First-principles data

| Formula | System | Functional | Remark | Reaction energy of the ligand's uptake [eV] |
|---|---|---|---|---|
| α-AlF3(01-12), 5c site | reaction Al(dmae)2* + F* + Hdmae(g) → Al(dmae)3* + HF(g) (dmae = 2-dimethylaminoethoxide) at a top Al atom (originally bonded to 5 F), surface unit cell of 1.92 nm² | r²SCAN+rVV10 | not checked against measurements; a state may be metastable; crowded by its periodic images | 0.15 |